Computed values

With r2SCAN, we obtain for Ti6MnGe (space group Pm-3) a largest atomic moment of 3.39 μB, a magnetisation of 0.00 T, a size of the spin polarisation at Fermi level of 0.00 % and a lead of parallel spins over the best other order of -17 meV per magnetic atom.
Calculations on VSb3S6 (space group C2/m) with r²SCAN+rVV10 (remark: the magnetic order is undecided) yield a largest atomic moment of 1.70 μB, a magnetisation of 0.10 T and a lead of parallel spins over the best other order of 0.0 meV per magnetic atom.
Calculations on V3CrRu4 (space group Im-3m) with r2SCAN yield a largest atomic moment of 2.78 μB, a magnetisation of 0.50 T, a size of the spin polarisation at Fermi level of 67 % and a lead of parallel spins over the best other order of 55.2 meV per magnetic atom.
Calculations on CoBi3 (space group P2/c) with r²SCAN+rVV10 yield a largest atomic moment of 2.11 μB, a magnetisation of 0.17 T, a size of the spin polarisation at Fermi level of 3 % and a lead of parallel spins over the best other order of 74 meV per magnetic atom.
Calculations on Mn2VS4 (space group Cmmm) with r²SCAN+rVV10 yield a largest atomic moment of 4.05 μB, a magnetisation of 0.00 T, a size of the spin polarisation at Fermi level of 0.00 % and a lead of parallel spins over the best other order of -26 meV per magnetic atom.
With r²SCAN+U, we obtain for YNiCoO4 (space group Pnma) a largest atomic moment of 1.66 μB, a magnetisation of 0.33 T and a lead of parallel spins over the best other order of 1 meV per magnetic atom.
Calculations on FeInIrS5 (space group P3m1) with r²SCAN+rVV10 yield a largest atomic moment of 2.78 μB, a magnetisation of 0.00 T, a size of the spin polarisation at Fermi level of 0.00 % and a lead of parallel spins over the best other order of -126 meV per magnetic atom.
With r2SCAN, we obtain for Co2ZrGe (space group Fm-3m) a largest atomic moment of 1.21 μB, a magnetisation of 0.42 T, a size of the spin polarisation at Fermi level of 100 % and a lead of parallel spins over the best other order of 140 meV per magnetic atom.
Calculations on CrNb9O7 (space group P4/mmm) with r2SCAN yield a largest atomic moment of 3.05 μB, a magnetisation of 0.00 T, a size of the spin polarisation at Fermi level of 0.00 % and a lead of parallel spins over the best other order of -10.2 meV per magnetic atom.
With r2SCAN, we obtain for Mn3B (space group P4_2/n) (remark: the magnetic order is undecided) a largest atomic moment of 2.90 μB, a magnetisation of 0.34 T and a size of the spin polarisation at Fermi level of 4 %.
With r²SCAN+U, we obtain for Cu5CoSc6O13 (space group Amm2) a largest atomic moment of 2.73 μB, a magnetisation of 0.00 T and a lead of parallel spins over the best other order of -251 meV per magnetic atom.
With r2SCAN, we obtain for FeSi3 (space group Cmmm) (remark: the magnetic order is undecided) a largest atomic moment of 0.16 μB, a magnetisation of 0.00 T, a size of the spin polarisation at Fermi level of 0.00 % and a lead of parallel spins over the best other order of -1 meV per magnetic atom.
With HSE06, we obtain for FeMoO4 (space group I41md) a largest atomic moment of 4.01 μB, a magnetisation of 0.00 T and a lead of parallel spins over the best other order of -20 meV per magnetic atom.
With HSE06+D3, we obtain for Cu2SiO3(SeO3) (space group P2_1/c) a largest atomic moment of 0.76 μB, a magnetisation of 0.00 T and a lead of parallel spins over the best other order of -5 meV per magnetic atom.
Calculations on Na2WTcO6 (space group P2_1/c) with r²SCAN+U yield a largest atomic moment of 1.50 μB, a magnetisation of 0.00 T and a lead of parallel spins over the best other order of -147.7 meV per magnetic atom.
Calculations on BaCo2RuO5 (space group R-3m) with r²SCAN+U yield a largest atomic moment of 2.39 μB, a magnetisation of 0.00 T, a size of the spin polarisation at Fermi level of 0.00 % and a lead of parallel spins over the best other order of -107 meV per magnetic atom.